FeCo2Pt4Ni (P2/m) was studied in N12, where its density of states within about 0.2 eV of the Fermi energy equals 1.173 states/eV per atom, its near-EF spin polarization equals -59.63 % and its maximum local spin moment equals 2.769 Bohr magnetons.
Within LDA, TaNb3Pt4Si4 (Pm) (remark: doubtful: it includes the strain energy of another functional's geometry) is found to have an E_form of -0.83 eV per atom.
Ni2CoCuIn2 (P3m1) (-1.5% biaxial strain in the (0001) plane) was studied in GGA-PBEsol, where its a-axis length equals 4.160 angstrom, its c equals 5.261 angstrom, its theoretical density equals 9.890 g/cm³, its average nearest-neighbor distance equals 2.539 angstrom, its shortest bond length from Cu to its first coordination sphere equals 2.550 angstrom and its longest Cu–neighbour distance in the first coordination sphere equals 2.921 angstrom.
Within GGA-PBEsol, VNi5Cu2 (I4/mmm, No. 139) (+2.4% (001) biaxial strain, out-of-plane dimension fixed) is found to have a density of states within about 0.2 eV of the Fermi energy of 0.730 states/eV per atom, an energy relative to the unstrained structure of 16.40 meV atom⁻¹ and a mean in-plane stress (negative in compression) of 9.720 GPa.